DFT results

## amorphous InGaZnO4 (cooled at 270 K/ps), O atom (bonded to 3 Ga at 1.89 to 1.94 Å), defect-free, quenched sample 1
r²SCAN with semicore states results
remark: such values missed their lab check; a learned potential made the glass
electric quadrupole coupling constant C_Q of the O-17 nucleus: 4.87 MHz